Calculated properties

1. gas-phase fragmentation [Cr(CO)4(PF3)]⁺ → [Cr(CO)4]⁺ + PF3: ωB97M-V//ωB97X-D3(BJ) (remark: not checked against measurements; far from the other functionals; a ground state's spin is unsure) dissociation energy D_0 0.19 eV